## H-terminated Si(111) (one H per surface Si) after addition of 1.7 HCl per nm², recoil ejection of Cl from the surface, kick along the outward normal to the Cl atom, which has 1 Cl-Si bond to the surface and lies 0.26 Å below the highest atom, 1.15 nm² cell at 0 K, one trajectory after a recoil of 4.911 eV
r2SCAN molecular dynamics results
upward displacement of the Cl atom at 10.28 fs: 0.51 angstrom
upward displacement of the Cl atom at 22.83 fs: 1.04 angstrom
upward displacement of the Cl atom at 38.23 fs: 1.55 angstrom
upward displacement of the Cl atom at 55.83 fs: 2.01 angstrom
upward displacement of the Cl atom at 80.03 fs: 2.51 angstrom

## thermal ALD of Ni2Si on Ni-terminated δ-Ni2Si(100) (axes b < a < c) from Ni(iPr-dad)2, then SiH4, then H2, doses: 10 Pa for 2 s then 100 Pa for 10 s then 100 Pa for 10 s, with 5 s purges, iPr-dad: 1,4-diisopropyl-1,4-diazabutadiene
a mean-field microkinetic model on RPBE//rev-vdW-DF2 (worse than guessing on published processes) results
remark: this model missed its lab check; growth from the precursor alone may be false; the model has no sink for the precursor's carbon, so any that stays limits growth; saturation is unsure, as dense layers rebuild the surface; no growth of Ni2Si; that may be false, as this functional puts deposition too far uphill
net growth per cycle of nickel at a deposition temperature of 100 °C: 0.00 atoms/nm²
net growth per cycle of silicon at a deposition temperature of 100 °C: 0.00 atoms/nm²
net growth per cycle of nickel at a deposition temperature of 200 °C: 0.00 atoms/nm²
net growth per cycle of silicon at a deposition temperature of 200 °C: 0.00 atoms/nm²
net growth per cycle of nickel at a deposition temperature of 300 °C: 0.00 atoms/nm²
net growth per cycle of silicon at a deposition temperature of 300 °C: 0.00 atoms/nm²

## cubic Ni3Si (space group Pm-3m, No. 221), antisite Si on the Ni sublattice (Si_{Ni})
PBEsol + defect scattering theory results
remark: not checked against measurements; may not be converged with the cell's size
residual resistivity increase per at.% of defects, dilute limit: 56.1 μΩ cm per at.%

## gas-phase oxidative-addition pathway from CuI + NH3 to CuH(NH2)I
r2SCAN-D4//ωB97X-D3(BJ) results
remark: the same calculation in ωB97M-V missed its lab check on transition metals' reaction enthalpies; a species has a lower, rearranged form; a species is a high-lying triplet, not what would really form
enthalpy of reaction at 298 K: 141.4 kJ/mol

## 1-dimethylamino-2-propanol adsorbed on bare Cu(111), coverage 1.14 per nm², intact
r2SCAN+rVV10 results
slab deformation energy: 0.14 eV
molecular deformation energy on adsorption: 0.29 eV
interaction energy between the distorted adsorbate and distorted surface: -1.47 eV
non-local dispersion part of the adsorption energy: -0.61 eV

## 3C-SiC (space group F-43m, No. 216), Cu incorporated on the Si sublattice (Cu_{Si}), in its lowest form at each charge
HSE results
remark: not checked against measurements
hydrostatic strain-induced shift in formation energy for charge state q = 0 at ΔV/V = -1.5%: 73 meV
hydrostatic strain-induced shift in formation energy for charge state q = 0 at ΔV/V = +1.5%: -74 meV
change in defect formation energy at -2% biaxial strain in the (001) plane, most favorable orientation, charge state 0: 107 meV
change in defect formation energy at +2% biaxial strain in the (001) plane, most favorable orientation, charge state 0: -149 meV
ΔE_form (-1% strain, uniaxial stress ∥ [110], q = 0, most stable orientation): 31 meV
ΔE_form (+1% strain, uniaxial stress ∥ [110], q = 0, most stable orientation): -37 meV

## gaseous La(OH), name: hydroxolanthanum
ωB97X-D3(BJ) results
internuclear separation R(La–O): 2.095 angstrom

## product complex of the gas-phase reaction Hf(CH3O)(MeCp)2(CH3) + Si(NH2)4 → Hf(NHSi(NH2)3)(MeCp)2(CH3) + CH3OH, singlet; second reactant: a molecular model of an amino group; surface modeled: silicon nitride
PBE0-D3(BJ)//ωB97X-D3(BJ) results
remark: not checked against measurements
H(298 K) − ΣH(free reactants, 298 K): 16.5 kJ/mol

## Si-Si bond cleavage in Si(SiH3)2(OH)-SiH3 (a cluster model of silicon) by F⁻ in aqueous solution, 3 further explicit waters, etchant at 1 mol/L, an alternative to the lowest path found, associative path
ωB97M-V/C-PCM//B3LYP-D4 results
remark: this method missed its lab check; rough, as a constrained structure stands in for a saddle
maximum Gibbs energy rise from the reactants or any minimum to a later transition state at 25 °C: 65.8 kJ/mol

## amorphous mixed oxide of indium, gallium and zinc in the atomic proportions 3:2:1, Ga atom (neighbours O at 1.84, 1.84 and 1.88 Å; H at 1.59 Å; nearest metal Ga at 3.00 Å; 1.59 Å from the defect) at an O vacancy holding two H (charge 0; as two H on metals; the missing O was bonded to 2 In, 1 Ga and 1 Zn; nearest metals Zn at 1.9 Å, Ga at 2.1 Å, In at 2.5 Å, In at 3.1 Å and In at 3.6 Å)
r²SCAN results
remark: such values missed their lab check; a learned potential made the glass
⁷¹Ga QCC (C_Q): 25.5 MHz
electric field gradient asymmetry parameter: 0.27

## bare Ru(0001), reaction Ta(NtBu)(NMe2)3 → Ta(NtBu)(NMe2)2* + NMe2* (Ta(NtBu)(NMe2)3 = (tert-butylimido)tris(dimethylamido)tantalum) at a full inhibitor layer of (dimethylamino)trimethylsilane (bound by SiMe3(NMe2) → SiC5H14N* + ½ H2; 1.9 per nm²), less one molecule per cell,, 1.57 nm² cell, gas at 10 Pa
transition-state theory on r2SCAN+rVV10 results
remark: not checked against measurements; an unconfirmed saddle; with estimated vibrations
Arrhenius activation energy of the reaction from the adsorbed state at 250 °C: 0.24 eV
log10 of the first-order pre-exponential factor for reaction of the adsorbed species in s⁻¹ at 250 °C: 13.1
base-10 logarithm of the unimolecular rate constant from the adsorbed state in s⁻¹ at 250 °C: 10.8
decadic logarithm of the reverse reaction rate constant, k in s⁻¹, at 250 °C: 11.5
log10(r_fwd / s⁻¹) per site at 250 °C, reverse reaction neglected: 4.1

## short-circuited MoSi2/o-Hf0.5Zr0.5O2/MoSi2 heterostructure (polar Pca2_1 phase, Si-terminated electrodes, all layers (001)-oriented), 8 cation planes thick, ordered alloy, tetragonal MoSi2 strained to fit the film, abrupt single-domain model, polarization counted from cubic fluorite
PBEsol with a finer k-mesh on r2SCAN+rVV10 geometries results
remark: the same calculation in r2SCAN+rVV10 missed its lab check; includes any change in the interface's bonding
ΔΦ_B for electrons (P away from electrode − P toward electrode): -0.64 eV

## aqueous half-reaction [CrO2Cl2(OH)]⁻ + H2O + 3 H⁺ + 3 e⁻ ⇌ [CrCl2(OH)2(H2O)2]⁻
r2SCAN-D4/SMD//B3LYP-D4 with 12 explicit outer waters results
remark: the method's mean absolute error on like measurements is 0.30 V; a species often fell apart among outer waters
E° vs SHE: 1.10 V

## single Na atom on free-standing graphene with a divacancy co-doped by N and O alternating over its 4 rim sites, where it lands, in a periodic sheet of 70 atoms
r2SCAN+rVV10 results
work function on the side with the atom: 3.26 eV

## clean W(110), Cl atom (bonded to B, and to W of the surface; one of 3 alike) of intact adsorbed BCl3, coverage 0.88 per nm²
PBEsol ΔSCF on r2SCAN+rVV10 geometries results
remark: not checked against measurements; at best metastable, as a reacted form is lower
Cl 2p3/2 XPS chemical shift referenced to Cl bonded to B in the free BCl3 molecule after addition of the adsorbate-free surface's work function: -2.21 eV

## the reaction Mo(CH2CHCH2)Cp(CO)2* → MoCp(CO)2* + CH2CHCH2* on Mo(110) precovered with 1.7 (Cp) per nm², 1.75 nm² cell
r2SCAN+rVV10//rev-vdW-DF2 results
remark: the same calculation in rev-vdW-DF2 missed its lab check on clean surfaces' barriers; an adsorbed state may be short-lived; no saddle, as the path falls straight to the products
E_max(proposed path) − E(adsorbed reactant): 0.03 eV

## amorphous SiO2 with 4.1 OH/nm², band of the Si-O stretch of OH bonded to Si (mixed with the motion of the slab's own bonds; symmetric Si-O stretch of OH bonded to Si; the lower in wavenumber of 2 such; one mode per cell) at the reacting site after the step O-H* + SiMe3Cl → O-SiMe3* + HCl, 1.5 nm² cell
r2SCAN+rVV10 results
remark: not checked against measurements; one small patch, and a learned potential made the glass; the product may have lower forms
absolute IR intensity A per cell (E-field perpendicular to the surface): 23 km/mol

## monoclinic HfO2 (space group P21/c), La on Hf's site next to a vacancy of O, charge -2, spin 1/2, on the O site with 3 Hf at a mean 2.08 Å, about C1 symmetry, nucleus: Hf with 6 O at 2.13 to 2.44 Å, with the most spin
HSE results
local spin population from Voronoi analysis: 0.380 electrons
atomic s spin population ρ_s (PAW sphere): 0.004 electrons
N_p↑ − N_p↓ in the atom's PAW sphere: 0.006 electrons
d-orbital spin population in the atom's PAW sphere: 0.256 electrons

## amorphous Al2O3 with 7.2 OH groups/nm², Cl atom (bonded to Sn; Cl-Sn 2.34 Å; one of 2 alike) of intact adsorbed SnCl4, coverage 0.90 per nm²
PBEsol ΔSCF on r2SCAN+rVV10 geometries results
remark: not checked against measurements; one small patch, and a learned potential made the glass; the surface is metastable, as it has a lower form
Cl 2p3/2 core-level shift with respect to Sn-bound Cl in gaseous SnCl4: -2.84 eV

## gaseous RuCpEt(CO), name: carbonyl(cyclopentadienyl)(ethyl)ruthenium
ωB97M-V//ωB97X-D3(BJ) results
energy change of the cation on relaxation from the neutral geometry: -0.55 eV

## gas-phase dissociative electron attachment e⁻ + SnMe3(CH2SiMe3) → SnMe2(CH2SiMe3)⁻ + CH3
PBE0-D3(BJ)//ωB97X-D3(BJ) results
remark: not checked against measurements
E_th (thermochemical, 0 K): 1.22 eV

## surface reaction Mo(NH3)Br2(ads) → MoBr2(ads) + NH3(ads) on Mo/N-terminated β-Mo2N(001)
harmonic transition-state theory on r2SCAN+rVV10//rev-vdW-DF2 results
remark: the same calculation in rev-vdW-DF2 missed its lab check on barriers; the program warned about an electronic state
log10 of the reverse rate constant in s⁻¹ at 300 °C, per site at unit coverages: 6.0

## (Ga, Ta)-codoped t-ZrO2 (P42/nmc) with dopants on 12.5% and 12.5% of cation sites, respectively, stress-free, one quasi-random Zr24Ga4Ta4O64 cell
HSE results
remark: the same calculation in r2SCAN+rVV10 missed its lab check; the tetragonal cell is distorted, and is tetragonal only on average
⟨ε^S⟩, static relative permittivity: 44.1
minimum principal static dielectric constant (clamped, constant strain): 18.4
middle eigenvalue of the static dielectric tensor at fixed strain: 49.7
ε_max^S (static, largest principal value): 64.2

## layered hexagonal (held flat) AlN with La on 4.17% of the cation sites, stress-free, one quasi-random Al46La2N48 cell
HSE06 on r2SCAN+rVV10 geometries results
remark: not checked against measurements
valence band offset relative to the wurtzite phase (anion-aligned): 0.84 eV
ΔE_c relative to wurtzite (anion-aligned): 0.19 eV